SevenNet-0 (machine-learned potential) predicts that K$_{2}$AgCl (Cmcm, No. 63) (remark: doubtful: it relaxed to a cell whose proportions differ from the given one's by over 8%) has a B$_{0}$ of 10 GPa. HSE06+D3 predicts that C$_{2}$H$_{6}$Zn (P2$_{1}$/c, No. 14) has a calculated minimum direct energy gap of 5.672 eV. DFT (r2SCAN) gives In3Al2P2Sb3 (R3m) (-1.2% uniaxial strain along [1-100]) a mean atomic volume of 29 Å3/atom. DFT (r2SCAN) gives Rh5PtNi4 (P3m1) (-3.6% uniaxial strain along [0001], other dimensions held) (remark: doubtful) a strain-induced change in total energy of 21.64 meV atom⁻¹ and a uniaxial tensile stress (negative in compression) of -15.34 GPa. revTPSS predicts that LaIrSi (P213) (at 0.5 GPa) has a DOS near E$_{F}$ (about ±0.4 eV) of 0.400 states/eV per atom. DFT (LDA) predicts that Au3Ge (I4/mmm) has a ΔH$_{f}$ of 0.0 eV atom⁻¹. BEEF-vdW gives Al$_{2}$GeO$_{2}$ (I4/mmm, No. 139) (lattice fixed to that of Sc$_{2}$GeO$_{2}$) a DOS near E$_{F}$ (about ±0.2 eV) of 0.326 states/eV per atom. TPSS predicts that SnSeTe (I2$_{1}$2$_{1}$2$_{1}$, No. 24) has a strong optical absorption onset E$_{onset}$ at 10 μm⁻¹ of 1.758 eV, a reflectance (589 nm) of 35.51 %, a refractive index at 589 nm of 3.234, an extinction coefficient at 589 nm of 1.460, a refractive index at 193 nm of 1.431 and an extinction coefficient at 193 nm of 1.769. MVS predicts that La2YIn3Se6 (C2/m) has an electron band mass of 0.81 mₑ. WC predicts that Sr$_{2}$SO (Pmma, No. 51) has a mean atomic volume of 22 Å3/atom. MS2 predicts that GeH$_{2}$F$_{2}$ (C2/m, No. 12) (remark: doubtful) has a hole eff. mass (directional harmonic avg.) of 2.280 mₑ. mBJ predicts that Tl$_{3}$SeO$_{3}$F$_{3}$ (R3m, No. 160) has a median optical excitation energy of 7.469 eV.